compound	space group	system	functional	remark	result
chalcopyrite cadmium germanium arsenide	-	-2.4% biaxial strain in the (100) plane	GGA-PBEsol	-	energy relative to the unstrained cell 7.785 meV/atom; mean in-plane stress, positive in tension -2.084 GPa
AlAuSc	P-62c	-1.6% biaxial strain in the (10-10) plane	SG4	doubtful: the k-mesh, or the interpolation on it, may be too coarse	energy relative to the unstrained cell 5.729 meV/atom
Ag2CeN2	P-3m1, no. 164	(0001)-plane biaxial strain: -2.4%	MACE-MPA-0 (machine-learned potential)	-	energy relative to the unstrained cell 11.24 meV/atom; mean in-plane stress, positive in tension -4.892 GPa
In3AlSbP2As	Ima2	+2% biaxial strain in the (001) plane, other dimensions held	r²SCAN	-	energy relative to the unstrained cell 8.831 meV/atom; mean in-plane stress, positive in tension 2.519 GPa
PdCoIr<sub>2</sub>Si<sub>2</sub>	P3m1	-3% biaxial strain in the (0001) plane	HSEsol	doubtful	energy relative to the unstrained cell 31.44 meV/atom; mean in-plane stress, positive in tension -12.23 GPa
cubic scandium nitride	-	+1% biaxial strain in the (001) plane, other dimensions held	MACE-MPA-0 (machine-learned potential)	-	energy relative to the unstrained cell 3.284 meV/atom; mean in-plane stress, positive in tension 4.432 GPa
scandium oxyiodide (ScOI)	C2/m	-3% biaxial strain in the (100) plane	r2SCAN+D3(BJ)	doubtful: two programs disagree under rVV10	energy relative to the unstrained cell 21.47 meV/atom
PbBa<sub>2</sub>Te<sub>3</sub>	P-3m1	-1% biaxial strain in the (0001) plane	PET-MAD-S 1.6 (machine-learned potential)	-	energy relative to the unstrained cell 1.218 meV/atom; mean in-plane stress, positive in tension -0.484 GPa
Bi<sub>4</sub>SrBaO<sub>12</sub>	C2/m	+1.6% biaxial strain in the (001) plane	r²SCAN	-	energy relative to the unstrained cell 2.198 meV/atom; mean in-plane stress, positive in tension 1.458 GPa
magnesium aluminate (MgAl<sub>2</sub>O<sub>4</sub>)	Cmcm	+1.2% biaxial strain in the (001) plane	GGA-PBEsol	-	energy relative to the unstrained cell 3.335 meV/atom; mean in-plane stress, positive in tension 5.144 GPa
In<sub>2</sub>SbAs	P-4m2	+1% uniaxial strain along [110], other dimensions held	GGA-PBEsol	-	energy relative to the unstrained cell 0.592 meV/atom; uniaxial stress, positive in tension 0.640 GPa
Sn<sub>2</sub>Pb<sub>4</sub>S<sub>3</sub>Se<sub>3</sub>	Cm	-0.5% biaxial strain in the (100) plane	GGA-PBEsol	-	energy relative to the unstrained cell 0.292 meV/atom; mean in-plane stress, positive in tension -0.355 GPa
SiSn	P-3m1	+1% uniaxial strain along [11-20]	SG4	-	energy relative to the unstrained cell 0.816 meV/atom; uniaxial stress, positive in tension 0.976 GPa
NiCs<sub>2</sub>BrCl<sub>5</sub>	I4mm	-1.2% biaxial strain in the (001) plane	r²SCAN	-	energy relative to the unstrained cell 0.837 meV/atom; mean in-plane stress, positive in tension -0.266 GPa
Fe<sub>4</sub>Si<sub>3</sub>Ge<sub>3</sub>	C222	-0.75% uniaxial strain along [001]	CHGNet 0.3.0+D3(BJ) (machine-learned potential)	-	energy relative to the unstrained cell 0.261 meV/atom; uniaxial stress, positive in tension -0.980 GPa
GaAl4N2P3	R3m	-1.6% biaxial strain in the (10-10) plane	GGA-PBEsol	-	energy relative to the unstrained cell 5.499 meV/atom; mean in-plane stress, positive in tension -3.441 GPa
ZnCd<sub>3</sub>Mg<sub>2</sub>O<sub>6</sub>	P2/m	-0.5% uniaxial strain along [010]	GGA-PBEsol	-	energy relative to the unstrained cell 0.173 meV/atom; uniaxial stress, positive in tension -0.827 GPa
Al<sub>4</sub>BaO<sub>7</sub>	C2/c	+3.6% uniaxial strain along [001], other dimensions held	rigid-ion Morse (force field)	-	energy relative to the unstrained cell 8.368 meV/atom; uniaxial stress, positive in tension 5.583 GPa
Al<sub>2</sub>GaP<sub>3</sub>	P3m1	+1.6% uniaxial strain along [0001]	MACE-MPA-0 (machine-learned potential)	-	energy relative to the unstrained cell 2.393 meV/atom; uniaxial stress, positive in tension 2.308 GPa
Al<sub>5</sub>Ga<sub>2</sub>P<sub>7</sub>	R3m	+2% uniaxial strain along [11-20], other dimensions held	SevenNet-l3i5+D3(BJ) (machine-learned potential)	-	energy relative to the unstrained cell 3.851 meV/atom; uniaxial stress, positive in tension 3.011 GPa
TiNb<sub>8</sub>	I4/mmm	-3.6% biaxial strain in the (100) plane	GFN1-xTB (tight binding)	-	energy relative to the unstrained cell 19.87 meV/atom; mean in-plane stress, positive in tension -4.173 GPa
VNbZnO<sub>6</sub>	Cm	+1% uniaxial strain along [100]	PET-OMat-S (machine-learned potential)	-	energy relative to the unstrained cell 0.412 meV/atom; uniaxial stress, positive in tension 1.081 GPa
Ti7CoCu8	Pmm2	+3% uniaxial strain along [001], other dimensions held	EAM (force field)	-	energy relative to the unstrained cell 4.678 meV/atom; uniaxial stress, positive in tension 3.264 GPa
GaPtMo	Cmmm	+2% uniaxial strain along [100], other dimensions held	PET-OMat-S (machine-learned potential)	-	energy relative to the unstrained cell 4.053 meV/atom; uniaxial stress, positive in tension 4.129 GPa
AgCu<sub>3</sub>V<sub>6</sub>	Amm2	+1% biaxial strain in the (100) plane	SevenNet-0 (machine-learned potential)	doubtful: it relaxed to a cell whose proportions differ from the given one's by over 8%	energy relative to the unstrained cell 1.814 meV/atom; mean in-plane stress, positive in tension 2.087 GPa
MnIr2Al3	P4/mmm	-2.4% biaxial strain in the (110) plane	MACE-MPA-0 (machine-learned potential)	-	energy relative to the unstrained cell 19.26 meV/atom; mean in-plane stress, positive in tension -10.62 GPa
ZnAg<sub>4</sub>Sc<sub>5</sub>	P4/mmm	-4.5% uniaxial strain along [110], other dimensions held	r²SCAN	doubtful	energy relative to the unstrained cell 18.57 meV/atom
Cu<sub>4</sub>PbSrO<sub>6</sub>	C2/m	-4.5% uniaxial strain along [100]	SevenNet-0 (machine-learned potential)	-	energy relative to the unstrained cell 15.59 meV/atom; uniaxial stress, positive in tension -8.231 GPa
Sr2Ag2PSb	P-6m2	+3% biaxial strain in the (10-10) plane	r²SCAN	-	energy relative to the unstrained cell 12.85 meV/atom; mean in-plane stress, positive in tension 2.550 GPa
InZr<sub>6</sub>Hf	Amm2	+1.6% uniaxial strain along [001], other dimensions held	PET-OMat-S (machine-learned potential)	-	energy relative to the unstrained cell 2.485 meV/atom; uniaxial stress, positive in tension 2.165 GPa
alpha-cesium lead chloride	-	+2% uniaxial strain along [110]	GGA-PBEsol	-	energy relative to the unstrained cell 0.660 meV/atom; uniaxial stress, positive in tension 0.332 GPa
NiVGe	P-6m2	+3% shear strain between [0001] and [1-100]	PET-OMAD-S (machine-learned potential)	-	energy relative to the unstrained cell 3.017 meV/atom; shear stress 2.590 GPa